DFT results

monoclinic Pd3Au2Al (C2/m), neutral Al vacancy defect (v_Al), 36-atom cell, chemical potentials of the pure elements by MS-B86bl (remark: doubtful: it includes the strain energy of another functional's geometry) → formation energy 3.52 eV
monoclinic ScInGa2N4 (C2/m), neutral N vacancy defect (v_N) (next to 3 Ga, 1 In and 2 Sc), 32-atom cell, chemical potentials of the pure elements by DFT-LDA (remark: doubtful: it includes the strain energy of another functional's geometry) → formation energy 3.11 eV
hexagonal Hf6PtIn2 (P-62m), neutral Hf vacancy defect (v_Hf) (13-fold site), 27-atom cell, chemical potentials of the pure elements by optB88-vdW (remark: doubtful: it includes the strain energy of another functional's geometry) → formation energy 1.97 eV
beta-technetium trichloride, neutral Cl interstitial (Cl_i), chlorine-rich, 32 atoms/cell by HSE (remark: doubtful: it includes the strain energy of another functional's geometry) → formation energy 2.79 eV
Sn3GeSSe7 (P3m1), neutral Se vacancy (site 3 of 7), 48-atom cell, from the pure elements by rVV10 (remark: doubtful) → formation energy 0.13 eV
orthorhombic MgCuAs (Pnma), neutral Mg vacancy defect (v_Mg) (8-fold site), 48-atom cell, chemical potentials of the pure elements by DFT-LDA (remark: doubtful: it includes the strain energy of another functional's geometry) → formation energy 1.12 eV
tetragonal Ti2VPd9 (P4/mmm), neutral Pd vacancy defect (Va_Pd) (site 4 of 4), 48-atom cell, chemical potentials of the pure elements by PET-OMat-S (machine-learned potential) → formation energy 2.11 eV
monoclinic Li3AlGa2O6 (C2/m), neutral Al-on-Ga antisite defect (Al_Ga), 36-atom cell, chemical potentials of the pure elements by PBEsol+D3 (remark: doubtful: it includes the strain energy of another functional's geometry) → formation energy -2.84 eV
trigonal AgTlSnF6 (P312), neutral Li interstitial (Li_i), 27-atom cell, chemical potentials of the pure elements by r²SCAN → formation energy -2.12 eV
hexagonal molybdenum mononitride (MoN) (P6_3/mmc), neutral N vacancy defect (v_N), nitrogen-rich, 32 atoms/cell by r²SCAN → formation energy 1.64 eV
tetragonal Ti2NbCN2 (I4/mmm), neutral Ti vacancy defect (v_Ti), 30-atom cell, chemical potentials of the pure elements by OFR2 (remark: doubtful: it includes the strain energy of another functional's geometry) → formation energy 3.30 eV
trigonal In3PSb2 (P-3m1), neutral In interstitial (In_i), 24-atom cell, chemical potentials of the pure elements by PET-OMat-S (machine-learned potential) → formation energy 1.00 eV
WNbS4 (P-6m2), neutral Nb vacancy, 24-atom cell, from the pure elements by PET-OMAD-S (machine-learned potential) (remark: doubtful: it includes the strain energy of another functional's geometry) → formation energy 5.90 eV
orthorhombic Fe7CoB4 (Amm2), neutral Co-on-B antisite defect (Co_B), 36-atom cell, chemical potentials of the pure elements by r²SCAN → formation energy 2.04 eV
MgMnVP2O8F2 (P-1), neutral O vacancy (site 4 of 4), 30-atom cell, from the pure elements by SOGGA (remark: doubtful: it includes the strain energy of another functional's geometry) → formation energy 4.43 eV
cubic Rb2NaInF6 (Fm-3m), neutral F interstitial (F_i), 30-atom cell, chemical potentials of the pure elements by GGA-PBEsol → formation energy 0.67 eV
trigonal HfPt4Se9Te (P3m1), neutral Pt vacancy defect (v_Pt) (site 4 of 4), 45-atom cell, chemical potentials of the pure elements by r²SCAN (remark: doubtful: it includes the strain energy of another functional's geometry) → formation energy 3.72 eV
Hf5Te8 (C2/m), neutral Hf vacancy (site 3 of 3), 26-atom cell, Hf-rich by HSE (remark: doubtful: it includes the strain energy of another functional's geometry) → formation energy 1.60 eV
orthorhombic YLu2TaO7 (Cmcm), neutral Lu-on-Y antisite defect (Lu_Y), 44-atom cell, chemical potentials of the pure elements by r²SCAN → formation energy 0.42 eV
tetragonal VIr6Rh (P4/mmm), neutral H interstitial (H_i), 32-atom cell, chemical potentials of the pure elements by GGA-PBEsol → formation energy 0.44 eV
rhombohedral Ti2ZrMoC4 (R3m), neutral Mo-on-Zr antisite defect (Mo_Zr), 32-atom cell, chemical potentials of the pure elements by GGA-PBEsol → formation energy 1.78 eV
monoclinic IrAg2Zn5 (C2/m), neutral Zn-on-Ag antisite defect (Zn_Ag), 32-atom cell, chemical potentials of the pure elements by vdW-DF-cx (remark: doubtful: it includes the strain energy of another functional's geometry) → formation energy 0.11 eV
tetragonal MnAu2Al (P4/mmm), neutral Mn vacancy defect (v_Mn), 32-atom cell, chemical potentials of the pure elements by GGA-PBEsol (remark: not the ground state) → formation energy 0.06 eV
cubic Nb6RhAu (Pm-3), neutral Nb-on-Rh antisite defect (Nb_Rh), 32-atom cell, chemical potentials of the pure elements by HSE (remark: doubtful: it includes the strain energy of another functional's geometry) → formation energy 0.96 eV
trigonal LuPdAs (P31m), neutral Pd-on-Lu antisite defect (Pd_Lu), 27-atom cell, chemical potentials of the pure elements by BEEF-vdW (remark: doubtful: it includes the strain energy of another functional's geometry) → formation energy 2.36 eV
Y2Pd4Ga3Ge (P-4m2), neutral Pd-on-Ga antisite (5-fold site), 30-atom cell, from the pure elements by HSE (remark: doubtful: it includes the strain energy of another functional's geometry) → formation energy 1.04 eV
orthorhombic Fe11Co2Pt2Ni (Pmm2), neutral Fe vacancy defect (v_Fe) (next to 8 Fe), 32-atom cell, chemical potentials of the pure elements by r²SCAN → formation energy 1.72 eV
tetragonal BaPtIrGe2 (I-4m2), neutral Ir vacancy defect (v_Ir), 25-atom cell, chemical potentials of the pure elements by HSE (remark: doubtful: it includes the strain energy of another functional's geometry) → formation energy 1.07 eV
tetragonal CaCuAs (I4_1md), neutral Cu-on-As antisite defect (Cu_As), 30-atom cell, chemical potentials of the pure elements by DFT-LDA (remark: doubtful: it includes the strain energy of another functional's geometry) → formation energy 2.63 eV
NbMo2Se4Te2, neutral Te vacancy defect (v_Te) in a sheet, 27-atom cell, chemical potentials of the pure elements by GGA-PBEsol → formation energy 1.96 eV
hexagonal Zr5Sb3Se (P6_3/mcm), neutral Zr vacancy defect (v_Zr) (5-fold site), 36-atom cell, chemical potentials of the pure elements by r²SCAN+SOC (remark: doubtful: it includes the strain energy of another functional's geometry) → formation energy 1.02 eV
tetragonal SrIr2Si2 (I4/mmm), neutral Ir-on-Si antisite defect (Ir_Si), 45-atom cell, chemical potentials of the pure elements by HSE (remark: doubtful: it includes the strain energy of another functional's geometry) → formation energy 2.80 eV